First-principles data

vdW-DF-C09 gives a (112̄0) slab of MgZn₄SSe₄ in R3m, no. 160 (8.0 Å thick film) a theoretical min. direct gap of 2.421 eV.